Simulation summary

With r2SCAN+rVV10, we obtain for 6-atom Co cluster on CH3-covered Si(111) with full coverage of one CH3 on each top-layer Si atom (putative global minimum, unreacted with the surface) (remark: this method missed its lab check; an atom lies within the surface; may include a change of the surface itself; includes the cost of raising sunken adatoms to the surface; a larger cell may hold a lower, longer shape; rests on an intact structure that is metastable against reacting with the surface) an energy to remove one atom from the cluster as an isolated adatom of -2.04 eV. With r2SCAN+rVV10, we obtain for molybdenum cluster (4 atoms) on SiO2 (α-cristobalite, (101) surface, 4.9 NH2 per nm²) (putative global minimum, unreacted with the surface) (remark: this method missed its lab check; may include a change of the surface itself; rests on an intact structure that is metastable against reacting with the surface; the program warned about an electronic state; the surface is metastable, as it has a lower form) an energy to remove one atom from the cluster as an isolated adatom of 3.37 eV. With rev-vdW-DF2, we obtain for a 6-atom Cu cluster on bare Si0.5Ge0.5(100), with buckled dimers (p(2×2)) (putative global minimum, unreacted with the surface) (remark: the same calculation in r2SCAN+rVV10 missed its lab check; an atom lies within the surface; rests on an intact structure that is metastable against reacting with the surface; a cluster reacted with the surface in this method) an energy to remove one atom from the cluster as an isolated adatom of 0.80 eV. With RPBE, we obtain for a 6-atom Sn cluster on the bare TiN(100) surface (putative global minimum, unreacted with the surface) (remark: the same calculation in r2SCAN+rVV10 missed its lab check; a larger cell may hold a lower, longer shape; the program warned about an electronic state) an energy to remove one atom from the cluster as an isolated adatom of 0.26 eV. With RPBE, we obtain for a 3-atom Cu cluster on Ru(0001), with a full layer of H in fcc hollows (putative global minimum, unreacted with the surface) (remark: the same calculation in r2SCAN+rVV10 missed its lab check; rests on an intact structure that is metastable against reacting with the surface) an energy to remove one atom from the cluster as an isolated adatom of 0.83 eV. With r2SCAN+rVV10, we obtain for the α-Al2O3(0001)-supported Zn_3 cluster (bare support) (putative global minimum, unreacted with the surface) (remark: this method missed its lab check; may include a change of the surface itself; the flat form isn't level) an energy to remove one atom from the cluster as an isolated adatom of 0.56 eV. With PBEsol, we obtain for adsorbed Ir cluster of size n = 5 on Ir(111) (putative global minimum, unreacted with the surface) (remark: the same calculation in r2SCAN+rVV10 missed its lab check; a larger cell may hold a lower, longer shape) an energy to remove one atom from the cluster as an isolated adatom of 1.66 eV. With r2SCAN+rVV10, we obtain for a 6-atom Sb cluster on bare cubic TaN(100), distorted (lowest form found, unreacted with the surface) (remark: this method missed its lab check; a larger cell may hold a lower, longer shape; the slab's magnetism may be an artefact; a soft, vacancy-free slab, unlike the real crystal) an energy to remove one atom from the cluster as an isolated adatom of 0.83 eV. With PBEsol, we obtain for a 4-atom Ru cluster on monolayer 1T-SnS2 (lowest form found, unreacted with the surface) (remark: the same calculation in r2SCAN+rVV10 missed its lab check; a much lower form may have been missed; rests on an intact structure that is metastable against reacting with the surface; the flat form isn't level) an energy to remove one atom from the cluster as an isolated adatom of 2.37 eV and an energy required to break up into separate 2- and 2-atom clusters on the surface of 5.32 eV. With RPBE, we obtain for a 6-atom Al cluster on the bare ZrN(100) surface (putative global minimum, unreacted with the surface) (remark: the same calculation in r2SCAN+rVV10 missed its lab check; the program warned about an electronic state) an energy to remove one atom from the cluster as an isolated adatom of 0.35 eV. With rev-vdW-DF2, we obtain for a 4-atom Au cluster on bare Ge(100), with buckled dimers (p(2×2)) (lowest form found, unreacted with the surface) (remark: the same calculation in r2SCAN+rVV10 missed its lab check; may include a change of the surface itself; an atom lies within the surface; rests on an intact structure that is metastable against reacting with the surface; the flat form isn't level) an energy to remove one atom from the cluster as an isolated adatom of 0.25 eV. Calculations on a 4-atom Rh cluster on monolayer MoSe2 (lowest form found, unreacted with the surface) with r2SCAN+rVV10 (remark: this method missed its lab check; rests on an intact structure that is metastable against reacting with the surface) yield an energy to remove one atom from the cluster as an isolated adatom of 1.57 eV and an energy required to break up into separate 2- and 2-atom clusters on the surface of 1.88 eV. With r2SCAN+rVV10, we obtain for cluster of 5 Rh atoms on freestanding single-layer MoS2 with one S vacancy per 16 top-layer S sites (putative global minimum, unreacted with the surface) (remark: this method missed its lab check; each separated part has a vacancy of its own; rests on an intact structure that is metastable against reacting with the surface) an energy to remove one atom from the cluster as an isolated adatom of -0.90 eV. Calculations on a 4-atom rhodium cluster on the bare (001) face of β-Mo2N (putative global minimum, unreacted with the surface) with r2SCAN+rVV10 (remark: this method missed its lab check; rests on an intact structure that is metastable against reacting with the surface; the slab's magnetism may be an artefact) yield an energy to remove one atom from the cluster as an isolated adatom of 0.39 eV and an energy required to break up into separate 2- and 2-atom clusters on the surface of 1.30 eV. With rev-vdW-DF2, we obtain for the α-MoO3(010)-supported Ru_4 cluster (bare support) (putative global minimum, unreacted with the surface) (remark: the same calculation in r2SCAN+rVV10 missed its lab check; an atom lies within the surface) an energy to remove one atom from the cluster as an isolated adatom of 1.33 eV. With PBEsol, we obtain for Co4 cluster adsorbed on monolayer WS2 (putative global minimum, unreacted with the surface) (remark: the same calculation in r2SCAN+rVV10 missed its lab check; rests on an intact structure that is metastable against reacting with the surface) an energy to remove one atom from the cluster as an isolated adatom of 0.80 eV and an energy required to break up into separate 2- and 2-atom clusters on the surface of 1.23 eV. Calculations on 5-atom silver cluster on the (0001) surface of titanium (putative global minimum, unreacted with the surface) with r2SCAN+rVV10 (remark: this method missed its lab check; a larger cell may hold a lower, longer shape; the slab's magnetism may be an artefact) yield an energy to remove one atom from the cluster as an isolated adatom of 0.38 eV. Calculations on a 5-atom Ni cluster on the bare NiAl(110) surface (putative global minimum, unreacted with the surface) with RPBE (remark: the same calculation in r2SCAN+rVV10 missed its lab check; a larger cell may hold a lower, longer shape) yield an energy to remove one atom from the cluster as an isolated adatom of 0.49 eV. Calculations on a 6-atom Ta cluster on the bare TiC(100) surface (putative global minimum, unreacted with the surface) with PBEsol (remark: the same calculation in r2SCAN+rVV10 missed its lab check; a larger cell may hold a lower, longer shape; rests on an intact structure that is metastable against reacting with the surface) yield an energy to remove one atom from the cluster as an isolated adatom of 2.03 eV and an energy required to break up into separate 3- and 3-atom clusters on the surface of 2.60 eV. Calculations on a 5-atom W cluster on bare WC(0001), ending in W (lowest form found, unreacted with the surface) with r2SCAN+rVV10 (remark: this method missed its lab check; the program warned about an electronic state) yield an energy to remove one atom from the cluster as an isolated adatom of 0.53 eV. Calculations on a 6-atom Cu cluster on the bare GaAs(110) surface (putative global minimum, unreacted with the surface) with r2SCAN+rVV10 (remark: this method missed its lab check; may include a change of the surface itself; an atom lies within the surface; a larger cell may hold a lower, longer shape; rests on an intact structure that is metastable against reacting with the surface) yield an energy to remove one atom from the cluster as an isolated adatom of 0.65 eV. With r2SCAN+rVV10, we obtain for a 5-atom nickel cluster on the bare (0001) face of β-Si3N4 (putative global minimum, unreacted with the surface) (remark: this method missed its lab check; an atom lies within the surface; the surface is metastable, as it has a lower form) an energy to remove one atom from the cluster as an isolated adatom of -0.45 eV.